Computed values

r²SCAN+rVV10 with HSE06 band edges run on ordered Hg₀.₂₅Cd₀.₇₅S (P4̄3m), Cr at the Cd position (CrCd) finished: unpaired electrons (charge +2) = 2, unpaired electrons (charge +1) = 3, unpaired electrons (charge 0) = 4
r2SCAN meta-GGA run on Ca2 Rh1 Zn3 (R3̄m), (011̄2) slab, top layer a half layer of Zn, then Ca finished: work function = 3.0 eV